Task: estimate the rev-vdW-DF2 result for a Cl-for-Se substitution (Cl_Se) (next to 3 Nb) in MoNbSe4 [No. 187] (substituted fraction x = 1/16).
Answer: substitution energy -1.15 eV

Task: estimate the PBEsol result for a Si-for-P substitution (Si_P) (next to 2 Al and 2 Ga) in ordered Ga0.375Al0.625P [No. 156] (substituted fraction x = 1/16).
Answer: substitution energy 2.09 eV